Simulation summary

When Os diffusion via vacancies in Al3Ni2 in No. 164 (substitutional on the Ni site, paired with V_Ni) is calculated with RPBE on r²SCAN geometries (remark: the same calculation in r2SCAN missed its lab check), the activation energy of diffusion at a fixed vacancy concentration is 2.70 eV.
We ran harmonic transition-state theory on RPBE//rev-vdW-DF2 on the reaction Ru(PhEt)* + O* → Ru(cyclo[C(CH2CH2)CHCHCHCHCH])* + OH* on Ru(10-15) (PhEt: ethylbenzene) (remark: an adsorbate's ring lies on the surface, and has nearly left its metal) and found that its log10 of the forward rate constant in s⁻¹ (200 °C, per site at unit coverages) is -7.7, its log10 of the forward rate constant in s⁻¹ (300 °C, per site at unit coverages) is -4.2 and its log10 of the forward rate constant in s⁻¹ (400 °C, per site at unit coverages) is -1.7.
We ran r²SCAN+rVV10 on a short-circuited TiN(111)/HfO2(001)/TiN(111) capacitor with a polar Pca2_1 film and Ti-terminated electrodes (8 cation planes thick, rock-salt TiN strained to fit the film, abrupt single-domain model, polarization counted from cubic fluorite, with 1/2 F added for each outermost cation at its top interface, polarized away from the top interface) (remark: not checked against measurements) and found that its shift of the top interface's electron barrier from the stoichiometric interface's is 0.17 eV.
When the reaction Pt(CH2CHCH2)* + H* → Pt* + CH3CHCH2* on Pt(111) is calculated with harmonic transition-state theory on RPBE//rev-vdW-DF2 (remark: the saddle is only one stage's, and another may be higher; DFT didn't follow the whole path), the log10 of the forward rate constant in s⁻¹ (200 °C, per site at unit coverages) is 1.3, the log10 of the forward rate constant in s⁻¹ (300 °C, per site at unit coverages) is 3.3, the log10 of the forward rate constant in s⁻¹ (400 °C, per site at unit coverages) is 4.7 and the log10 of the backward rate constant in s⁻¹ (300 °C, per site at unit coverages) is 8.4.